DFT results

compound	symmetry	system	theory	result
C54 TiGe2	Fddd	-	vdW-DF2	N(E) within ~0.4 eV of EF 0.399 states/eV per atom
In4P3As(11-20)	P3m1	slab thickness = 4.2 Å	r²SCAN	valence band maximum below the vacuum level 5.7 eV